Computed values

r²SCAN+rVV10 gives monoclinic (P21/c) Hf0.5Zr0.5O2 with Ag on 6.25% of the cation sites and compensating vacancies on 4.69% of the O sites (stress-free, one quasi-random Hf15Zr15Ag2O61 cell) an average transverse effective charge Z*_T of Ag of 1.22 e, an average transverse effective charge Z*_T of Hf of 5.13 e, an average transverse effective charge Z*_T of Zr of 5.22 e and an average transverse effective charge Z*_T of O of -2.59 e.